First-principles data

Compound & Space group & Method & Result \\
\hline
NiIr2Pd & R-3m & DFT (r2SCAN) & ⟨V_Bader⟩(Ni) 9.9 Å3; ⟨V_Bader⟩(Ir) 15.4 Å3; ⟨V_Bader⟩(Pd) 13.6 Å3 \\
Zr5Ru6Al & Immm, orthorhombic & DFT (r2SCAN) & reflectance at 450 nm 50 %; reflectance at 550 nm 49 %; reflectance at 633 nm 51 %; reflectance at 650 nm 51 % \\
KCa2PuO6 & R3, rhombohedral & DFT (r2SCAN) & average volume per atom 15.7 A^3/atom \\
Sr4NpN5 & I4, tetragonal & DFT (r2SCAN) & VB1–VB2 splitting 0.18 eV \\